DFT results

We ran r²SCAN+rVV10 on the reaction Cl* + H* → HCl(g) (recombinative desorption) at neighbouring atoms of two dimers in one row (Si-Cl and Si-H) on otherwise hydrogen-passivated Si(001)(2×1) with one carbon atom incorporated as the first atom's intradimer neighbour (2.36 nm² cell) (remark: a state with two lone dangling bonds may have a lower, spin-polarized form) and found that its change in zero-point energy on reaction to the separated products is -0.08 eV.
We ran scalar-relativistic Hartree-Fock on an isolated neutral C–Ag atom pair (lowest electronic state found, relative to the separate atoms) (remark: not checked against measurements) and found that its interatomic potential energy U(r) at r = 1.6 Å is 1.942 eV and its interatomic potential energy U(r) at r = 1.8 Å is -0.023 eV.
When polar orthorhombic (Pca21) Hf0.5Zr0.5O2 with La on 6.25% of the cation sites and compensating vacancies on 1.56% of the O sites ((111) film at -1% biaxial strain, one quasi-random Hf15Zr15La2O63 cell, uniform polarization reversal with the polar and spacer layers swapping roles) is calculated with HSE06 on r²SCAN+rVV10 geometries, the theoretical band gap (at the transition state) is 5.41 eV.
We ran r²SCAN-D4//ωB97X-D3(BJ) on the gas-phase dissociative electron attachment e⁻ + VCl3(NMe2) → VCl3 + NMe2⁻ (remark: not checked against measurements) and found that its thermodynamic threshold (T = 0 K) is 2.54 eV.
We ran HSE on interstitial C in monoclinic ZrO2 (space group P21/c) (charge +1, spin 1/2, about C1 symmetry, nucleus: O with 4 Zr at 2.10 to 2.26 Å, 2.57 Å from the atom with the most spin) (remark: this charge is never the stable one) and found that its ¹⁷O isotropic hyperfine coupling constant is -15.9 MHz, its b(¹⁷O) in A∥ = a + 2b is -2.75 MHz, its eQV_zz/h at the ¹⁷O nucleus is -0.96 MHz, its EFG asymmetry (Vxx − Vyy)/Vzz is 0.33, its net spin within the atom's Voronoi cell is 0.019 electrons and its local s-channel spin population (PAW-sphere projection) is 0.002 electrons.
When the N-Al pair (N_O–Al_Si) in alpha-quartz SiO2 (charge +1, spin 1/2, about C1 symmetry, nucleus: Si with 4 O at 1.58 to 1.73 Å, 2.84 Å from the atom with the most spin) is calculated with r²SCAN on HSE06 geometries, the net spin within the atom's Voronoi cell is 0.004 electrons.
When amorphous InGaZnO4 (quenching rate = 3 K/ps) with one O atom replaced by F (at an O site originally bonded to Zn at 1.96 Å, Ga at 2.02 Å, In at 2.19 Å, In at 2.26 Å) is calculated with DD-PBE0 (remark: a learned potential made the glass; not checked against measurements; one site in one model), the V_O filling energy per ½F2 (charge 0 vacant, +1 occupied, εF at the CBM, negative if energy is released) is -4.45 eV and the V_O filling energy per ½F2 (charge +2 vacant, +1 occupied, εF at the CBM, negative if energy is released) is -4.59 eV.
When the reaction Mo(N(CH3)2)2* + H* → Mo(N(CH3)2)* + HN(CH3)2* on Mo/N-terminated β-Mo2N(001) is calculated with RPBE//rev-vdW-DF2 (remark: the saddle is only one stage's, and another may be higher; DFT didn't follow the whole path), the ETS − EIS, with the reactants adsorbed separately as the initial state is 1.50 eV.
We ran r²SCAN on an H atom (neighbours Zn at 1.72 Å (which has 3 O), Zn at 1.76 Å (3 O); nearest O at 2.48 and 2.79 Å) at an O vacancy holding two H (charge +1; as two H on metals; the missing O was bonded to 4 Zn; nearest metals Zn at 1.8 Å, Zn at 2.1 Å, Zn at 2.5 Å, Zn at 2.8 Å and Ga at 3.4 Å) in non-crystalline In–Ga–Zn oxide with [In]:[Ga]:[Zn] = 1:3:6 (remark: a learned potential made the glass; the structure isn't a minimum in HSE06; this form is never the stable one in HSE06) and found that its l = 0 component of the spin population in the atom's PAW augmentation sphere is 0.081 electrons.
We ran HSE on interstitial H near the interface of SiO2 on Si(110) (5.2 Å into the amorphous SiO2 from interface 2, bonded to 1 O at charge +1, bonded to 1 Si at charge -1) (remark: one site in one model; one charge is only metastable; a lower state of another sort isn't counted; this method missed its lab check; includes rebonding) and found that its ΔQ between the relaxed geometries of charge states +1 and 0 is 3.8 amu^½ Å.
When Cu substituting for Si at the Σ5 (001) twist grain boundary in diamond-cubic Si (charge 0, one solute atom per 1.48 nm²) is calculated with r²SCAN (remark: not checked against measurements), the solute segregation energy to the lowest-energy site from a substitutional site in bulk Si (negative if bound) is -1.10 eV.
When a free-standing 0.61 nm thick (110) film of NiAl (space group Pm-3m) (3 atomic layers) is calculated with PBEsol on rescaled r²SCAN geometries (remark: this method missed its lab check on elements' work functions), the work function Φ is 4.78 eV.